Ba-Rh-Ga compound BaRh<sub>3</sub>Ga<sub>2</sub> (space group P6/mmm) by r2SCAN -> average QTAIM charge of Ba 1.24 e, average QTAIM charge of Rh -0.66 e, average QTAIM charge of Ga 0.37 e